Calculated properties

ordered KSbS0.5Te0.5Se (P1) by mBEEF => hole mass (harmonic mean over directions) 0.961 m_e
VRh3 (P63/mmc), (0001) surface, 6.4 Å film by HSE06 (remark: doubtful: it includes the strain energy of another functional's geometry) => surface energy 2.56 J/m²
Pt$_2$AgB (P2$_1$/m) by PET-OMat-S (machine-learned potential) => bulk modulus 162 GPa
ZrHf$_2$S$_6$ (P$\bar{3}$1m) by r2SCAN+D3(BJ) => bulk modulus 39 GPa
Cu2MnGaSe4 (I-42m), neutral Ga vacancy, 32-atom cell by r2SCAN => mean outward shift of the defect site's first shell of neighbours 0.027 Å, largest shift of a host atom 0.126 Å
SrHOI (Pnma), (010) surface, 10.5 Å film by PBEsol+D3(BJ) (remark: doubtful: it includes the strain energy of another functional's geometry) => surface energy 0.72 J/m²
RhPt4Al5 (P4/m), (101) surface, 8.5 Å film by PBEsol => work function 4.55 eV
dinickel germanide (P6$_3$/mmc), substitutional Co on the Ni site (14-fold site), on 1 of 24 sublattice sites by r2SCAN => substitution energy 0.51 eV
Pd$_2$Co$_2$Ni$_2$Ge$_3$ (Amm2) by r2SCAN (remark: doubtful) => density of states within about 0.4 eV of the Fermi level 0.535 states/eV per atom, spin polarisation near the Fermi level -51.71 %
ZnVO$_3$(001) (P$\bar{1}$), slab thickness = 10.0 Å by HSE06 => net moment 0.20 μB per atom
trimanganese silicide (Pmmn), neutral antisite Mn on the Si sublattice, supercell of 32 atoms by PBEsol (remark: doubtful) => density of states within about 0.4 eV of the Fermi level 1.073 states/eV per atom, spin polarisation near the Fermi level -2.05 %, net spin moment of the cell 3.336 μB, largest spin moment on one atom 1.720 μB
Hf$_3$NiGe$_2$(100) (Pnma), slab thickness = 10.6 Å by PBEsol => work function 4.30 eV
Mg$_{13}$Ag$_2$ (P$\bar{1}$), substitutional Pb on the Ag site, on 1 of 6 sublattice sites by LDA (remark: doubtful) => density of states within about 0.4 eV of the Fermi level 0.366 states/eV per atom
Heusler HfPd$_2$Sn(110), slab thickness = 6.9 Å by HSE06 => theoretical band gap 0.00 eV
B4P2AsSb (Cm) by BEEF-vdW (remark: doubtful: it includes the strain energy of another functional's geometry) => energy of formation -0.03 eV per atom
Sc$_2$CrSbO$_8$ (Cmmm), neutral Li interstitial defect, supercell of 24 atoms by LDA => net spin moment of the cell 3 μB, largest spin moment on one atom 1.446 μB